- aqueous-phase H₃PO₄ attack cleaving the Ti–N linkage of the Ti(OH)₃-NH₂ cluster representing an oxidized titanium nitride surface, 3 further explicit waters, etchant at 1 mol/L, a path on which the metal first binds the new group: PBE0-D3(BJ)/SMD//B3LYP-D4 (remark: this method missed its lab check; the metal has fewer neighbors than in many solids, so may react far more easily than its film; the metal may hold too few waters; ωB97M-V's barriers on metals are below measured ones) maximum Gibbs energy rise from the reactants or any minimum to a later transition state at 25 °C 48.4 kJ/mol, base-10 logarithm of the per-bond Eyring rate in s⁻¹ at 25 °C and an etchant concentration of 1 mol L⁻¹ 4.3
- neutral aqueous hydrolysis of Si(OH)₂F–OSiH₃ (a cluster mimicking SiO₂) at the Si–O bond, 2 further explicit waters, in pure water, associative path: ωB97M-V/SMD//B3LYP-D4 (remark: this method missed its lab check) maximum Gibbs energy rise from the reactants or any minimum to a later transition state at 25 °C 62.2 kJ/mol, log10 k (Eyring, per bond, k in s⁻¹, 25 °C, pure water) 1.9
- the aqueous oxidation of the Si-Si bond of SiH3-SiH3 (a cluster model of silicon) by H2O2, no further explicit waters, etchant at 1 mol/L, one-step oxidation: r2SCAN-D4/SMD//B3LYP-D4 (remark: this method missed its lab check; another saddle is lower in this method) maximum Gibbs energy rise from the reactants or any minimum to a later transition state at 25 °C 152.1 kJ/mol, base-10 logarithm of the per-bond Eyring rate in s⁻¹ at 25 °C and an etchant concentration of 1 mol L⁻¹ -13.9
- SiH₂(GeH₃)-GeH₃ + H₂O₂ reaction in water (Si–Ge bond oxidation, cluster model of SiGe), 4 further explicit waters, etchant at 1 mol/L, an alternative to the lowest path found, multistep oxidation: ωB97M-V/C-PCM//B3LYP-D4 (remark: this method missed its lab check; ωB97M-V's barriers for Ge and SiGe are far above those from measured etch rates) maximum Gibbs energy rise from the reactants or any minimum to a later transition state at 25 °C 143.6 kJ/mol
- aqueous-phase hydrolysis of the Si-C linkage by H₃O⁺ in the Si(OH)₃-CH₃ cluster representing a low-κ organosilicate dielectric, 6 further explicit waters, etchant at 1 mol/L, an alternative to the lowest path found, direct path with no adduct: ωB97M-V/C-PCM//B3LYP-D4 (remark: this method missed its lab check; probably too high, as the hydronium must stay beside the bond) maximum Gibbs energy rise from the reactants or any minimum to a later transition state at 25 °C 179.4 kJ/mol
- Si-Cl bond cleavage in Si(SiH₃)₃-Cl (cluster model of halogen-etched Si) by aqueous HF₂⁻, 1 further explicit water, etchant at 1 mol/L, associative path: ωB97M-V/SMD//B3LYP-D4 (remark: this method missed its lab check; with so few waters the barrier may be far off) maximum Gibbs energy rise from the reactants or any minimum to a later transition state at 25 °C 15.2 kJ/mol, base-10 logarithm of the per-bond Eyring rate in s⁻¹ at 25 °C and an etchant concentration of 1 mol L⁻¹ 10.1
- Si(SiH₃)₃–Br + HF reaction in water (Si–Br cleavage, cluster model of Si following a halogen etch), 6 further explicit waters, etchant at 1 mol/L, associative path: PBE0-D3(BJ)/SMD//B3LYP-D4 (remark: this method missed its lab check; rough, as its top isn't a saddle) maximum Gibbs energy rise from the reactants or any minimum to a later transition state at 25 °C 37.0 kJ/mol, base-10 logarithm of the per-bond Eyring rate in s⁻¹ at 25 °C and an etchant concentration of 1 mol L⁻¹ 6.3
- cleavage of the Si–O bond in Si(CH₃)F₂-OSiH₃, a molecular model of low-k organosilicate glass, by the F⁻ ion in water, 3 further explicit waters, etchant at 1 mol/L, associative path: ωB97M-V/SMD//B3LYP-D4 (remark: this method missed its lab check; rough, as its top isn't a saddle) maximum Gibbs energy rise from the reactants or any minimum to a later transition state at 25 °C 75.9 kJ/mol, base-10 logarithm of the per-bond Eyring rate in s⁻¹ at 25 °C and an etchant concentration of 1 mol L⁻¹ -0.5, log k_2 (Eyring, per bond, k_2 in M⁻¹ s⁻¹, 25 °C, infinite dilution) -0.5
- reaction of H₃PO₄ with Hf(OH)₂F–OHf(OH)₃ (model compound for HfO₂) that cleaves the Hf–O linkage in aqueous solution, 3 further explicit waters, etchant at 1 mol/L, an alternative to the lowest path found, a path on which the metal first binds the new group: ωB97M-V/SMD//B3LYP-D4 (remark: this method missed its lab check; the metal has fewer neighbors than in many solids, so may react far more easily than its film; the metal may hold too few waters; ωB97M-V's barriers on metals are below measured ones; forms with a further bridge, which can be much lower, were left out) maximum Gibbs energy rise from the reactants or any minimum to a later transition state at 25 °C 53.9 kJ/mol
- aqueous cleavage of the Si-Si bond of SiF3-SiH2CH3 (a cluster model of carbon-doped silicon) by F⁻, 3 further explicit waters, etchant at 1 mol/L, associative path: ωB97M-V/C-PCM//B3LYP-D4 (remark: this method missed its lab check) maximum Gibbs energy rise from the reactants or any minimum to a later transition state at 25 °C 94.2 kJ/mol, base-10 logarithm of the per-bond Eyring rate in s⁻¹ at 25 °C and an etchant concentration of 1 mol L⁻¹ -3.7
- aqueous oxidation of the Si-H bond of Si-H on the dimer of a nine-atom cage cut from Si(100) and capped with H (a cluster model of silicon) by peracetic acid with HF, 3 further explicit waters, etchant at 1 mol/L, its parts already together, one-step oxidation: LC-ωPBE-D3(BJ)/SMD//B3LYP-D4 (remark: this method missed its lab check) maximum Gibbs energy rise from the reactants or any minimum to a later transition state at 25 °C 149.3 kJ/mol, log10 of the reaction rate per bond in 1/s from the Eyring equation at 25 °C with the preassociated etchant complex at 1 M -13.4
- the aqueous cleavage of the Si-N bond of Si(OH)3-NHSi(NH2)3 (a cluster model of silicon nitride) by acid hydrolysis with H3O⁺, 3 further explicit waters, etchant at 1 mol/L, associative path: ωB97M-V/SMD//B3LYP-D4 (remark: this method missed its lab check; ωB97M-V's Si-N barriers are far below those from measured etch rates) maximum Gibbs energy rise from the reactants or any minimum to a later transition state at 25 °C 52.7 kJ/mol, base-10 logarithm of the per-bond Eyring rate in s⁻¹ at 25 °C and an etchant concentration of 1 mol L⁻¹ 3.6, log k_2 (Eyring, per bond, k_2 in M⁻¹ s⁻¹, 25 °C, infinite dilution) 7.6
- aqueous cleavage of the Ge-Ge bond of Ge(OH)-Ge at a corner of a ten-atom cage cut from germanium and capped with H, as on a (111) face (a cluster model of germanium) by water, 3 further explicit waters, in pure water, associative path: PBE0-D3(BJ)/SMD//B3LYP-D4 (remark: this method missed its lab check; ωB97M-V's barriers for Ge and SiGe are far above those from measured etch rates) maximum Gibbs energy rise from the reactants or any minimum to a later transition state at 25 °C 136.3 kJ/mol, log10 k (Eyring, per bond, k in s⁻¹, 25 °C, pure water) -11.1
- the aqueous cleavage of the In-P bond of In(OH)2(H2O)-PH2 (a cluster model of InP) by OH⁻, 6 further explicit waters, etchant at 1 mol/L, hydrolysis: PBE0-D3(BJ)/SMD//B3LYP-D4 (remark: this method missed its lab check; the metal has fewer neighbors than in many solids, so may react far more easily than its film; the metal may hold too few waters; ωB97M-V's barriers on metals are below measured ones) maximum Gibbs energy rise from the reactants or any minimum to a later transition state at 25 °C 107.8 kJ/mol, base-10 logarithm of the per-bond Eyring rate in s⁻¹ at 25 °C and an etchant concentration of 1 mol L⁻¹ -6.1
- reaction of HCl with Zn(OH)(H₂O)₂–SH (model compound for ZnS) that cleaves the Zn–S linkage in aqueous solution, 3 further explicit waters, etchant at 1 mol/L, its parts already together, a path on which the metal first binds the new group: ωB97M-V/SMD//B3LYP-D4 (remark: this method missed its lab check; the metal has fewer neighbors than in many solids, so may react far more easily than its film; the metal may hold too few waters; ωB97M-V's barriers on metals are below measured ones) maximum Gibbs energy rise from the reactants or any minimum to a later transition state at 25 °C 61.5 kJ/mol, log10 of the reaction rate per bond in 1/s from the Eyring equation at 25 °C with the preassociated etchant complex at 1 M 2.0
- aqueous cleavage of the Zn-O bond of Zn(OH)(H2O)2-OGa(OH)2(H2O) (a cluster model of an oxide of In, Ga, Zn or Sn, such as IGZO or ITO) by HF with H3O⁺, 3 further explicit waters, etchant at 1 mol/L, its parts already together, a path on which the metal first binds the new group: LC-ωPBE-D3(BJ)/SMD//B3LYP-D4 (remark: this method missed its lab check; the metal has fewer neighbors than in many solids, so may react far more easily than its film; the metal may hold too few waters; ωB97M-V's barriers on metals are below measured ones; forms with a further bridge, which can be much lower, were left out) maximum Gibbs energy rise from the reactants or any minimum to a later transition state at 25 °C 31.8 kJ/mol, log10 of the reaction rate per bond in 1/s from the Eyring equation at 25 °C with the preassociated etchant complex at 1 M 7.2
- the aqueous oxidation of the Si-H bond of SiH(SiH3)2-H (a cluster model of silicon) by H2O2, 6 further explicit waters, etchant at 1 mol/L, multistep oxidation: LC-ωPBE-D3(BJ)/SMD//B3LYP-D4 (remark: this method missed its lab check) maximum Gibbs energy rise from the reactants or any minimum to a later transition state at 25 °C 168.7 kJ/mol, base-10 logarithm of the per-bond Eyring rate in s⁻¹ at 25 °C and an etchant concentration of 1 mol L⁻¹ -16.8
- GeH(OH)₂-GeH₃ germanium cluster model with its Ge-Ge bond oxidized by H₂O₂ and HF in aqueous solution, 3 further explicit waters, etchant at 1 mol/L, its parts already together, multistep oxidation: r2SCAN-D4/SMD//B3LYP-D4 (remark: this method missed its lab check; ωB97M-V's barriers for Ge and SiGe are far above those from measured etch rates) maximum Gibbs energy rise from the reactants or any minimum to a later transition state at 25 °C 91.7 kJ/mol, log10 of the reaction rate per bond in 1/s from the Eyring equation at 25 °C with the preassociated etchant complex at 1 M -3.3
- the aqueous cleavage of the Si-O bond of Si(NH2)3-OSiH3 (a cluster model of silicon oxynitride) by HF with HCl, 3 further explicit waters, etchant at 1 mol/L, its parts already together, an alternative to the lowest path found, associative path: PBE0-D3(BJ)/SMD//B3LYP-D4 (remark: this method missed its lab check) maximum Gibbs energy rise from the reactants or any minimum to a later transition state at 25 °C 99.7 kJ/mol
- Si-O bond-breaking step in wet etching of low-k SiCOH (modeled by the Si(OSiH₃)(CH₃)₂-OSiH₃ cluster) by aqueous H₂F₃⁻, 3 further explicit waters, etchant at 1 mol/L, associative path: r2SCAN-D4/SMD//B3LYP-D4 (remark: this method missed its lab check; a lower path may exist) maximum Gibbs energy rise from the reactants or any minimum to a later transition state at 25 °C 72.4 kJ/mol, base-10 logarithm of the per-bond Eyring rate in s⁻¹ at 25 °C and an etchant concentration of 1 mol L⁻¹ 0.1
- the aqueous cleavage of the Si-H bond of SiH2(CH3)-H (a cluster model of hydrogen-rich SiC or SiCO) by HF, 3 further explicit waters, etchant at 1 mol/L, direct path with no adduct: ωB97M-V/C-PCM//B3LYP-D4 (remark: this method missed its lab check) maximum Gibbs energy rise from the reactants or any minimum to a later transition state at 25 °C 106.3 kJ/mol, base-10 logarithm of the per-bond Eyring rate in s⁻¹ at 25 °C and an etchant concentration of 1 mol L⁻¹ -5.8
- reaction of H₃PO₄ with Zn(OH)(H₂O)₂–SH (model compound for ZnS) that cleaves the Zn–S linkage in aqueous solution, 3 further explicit waters, etchant at 1 mol/L, a path on which the metal first binds the new group: PBE0-D3(BJ)/SMD//B3LYP-D4 (remark: this method missed its lab check; the metal has fewer neighbors than in many solids, so may react far more easily than its film; the metal may hold too few waters; ωB97M-V's barriers on metals are below measured ones) maximum Gibbs energy rise from the reactants or any minimum to a later transition state at 25 °C 60.4 kJ/mol, base-10 logarithm of the per-bond Eyring rate in s⁻¹ at 25 °C and an etchant concentration of 1 mol L⁻¹ 2.2
- reaction of HF₂⁻ with Si(CF₃)(OH)₂-OSiH₃ in water that breaks the Si-O bond (cluster model of a low-k film or silane monolayer), 3 further explicit waters, etchant at 1 mol/L, associative path: ωB97M-V/C-PCM//B3LYP-D4 (remark: this method missed its lab check) maximum Gibbs energy rise from the reactants or any minimum to a later transition state at 25 °C 32.2 kJ/mol, base-10 logarithm of the per-bond Eyring rate in s⁻¹ at 25 °C and an etchant concentration of 1 mol L⁻¹ 7.2
- reaction of H₃PO₄ with Hf(OH)₃–OHf(OH)₃ (model compound for HfO₂) that cleaves the Hf–O linkage in aqueous solution, 3 further explicit waters, etchant at 1 mol/L, an alternative to the lowest path found, a path on which the metal first binds the new group: ωB97M-V/SMD//B3LYP-D4 (remark: this method missed its lab check; the metal has fewer neighbors than in many solids, so may react far more easily than its film; the metal may hold too few waters; ωB97M-V's barriers on metals are below measured ones; forms with a further bridge, which can be much lower, were left out) maximum Gibbs energy rise from the reactants or any minimum to a later transition state at 25 °C 64.1 kJ/mol